First-principles data

Compound & Symmetry & Method & Remark & Result \\
\hline
monoclinic Y2Ta2C3 & C2/m & r2SCAN & - & lightness (L*) 71; a* 3; CIELAB b* 7; metric chroma C*ab 7 \\
monoclinic TbEr2YN4 & P2/m & r2SCAN & 4f levels left out & E_hull 5 meV per atom; crystal density 9.21 g/cm³ \\
orthorhombic YNiZn2 & Cmcm & r2SCAN & - & bulk modulus 92 GPa \\
La2Sn & Pnma & r2SCAN & - & plasma frequency 1.79 eV; Fermi velocity vF (rms) 2.29 ×10⁵ m/s; interconnect figure of merit ρλ 38.0 ×10⁻¹⁶ Ω m²; lowest plasma frequency ωp 1.70 eV; maximum plasma frequency 1.90 eV; ρλ along the most favorable axis 32.7 ×10⁻¹⁶ Ω m² \\